Calculated properties

compound	system	method	remark	vacuum-level shift ΔE_vac from the unmodified surface, with the slab-interior potential as reference [eV]
initially bare Si(111), with adatoms and rest atoms (2×2), after adsorbing 7.8 Cl per nm²	1.53 nm² cell	RPBE//r2SCAN+rVV10	a rebuilt layer, which a real surface needn't reach; r2SCAN+rVV10 missed its lab check on level shifts	0.81
Ge(100)-(2×1):Cl (one Cl per dimer atom) with 12.5 O per nm² adsorbed	simulation cell with a 1.28 nm² cross-section parallel to the surface	r2SCAN+rVV10	a rebuilt layer, which a real surface needn't reach; this method missed its lab check on level shifts	-0.14
a rearranged form of amorphous Al2O3 with OH, after adsorbing 1.8 HF per nm²	1.11 nm² cell	RPBE//r2SCAN+rVV10	a rebuilt layer, which a real surface needn't reach; one patch of a glass that a learned potential made	0.45
initially bare GaN(10-10), after replacing 2 N by 3 O at 6.1 places per nm²	0.99 nm² cell	RPBE//r2SCAN+rVV10	-	1.95
hydroxylated monoclinic ZrO2(001), with 7.5 bridging OH per nm², after adsorbing 1.9 HF per nm²	1.07 nm² cell	RPBE//r2SCAN+rVV10	-	-0.09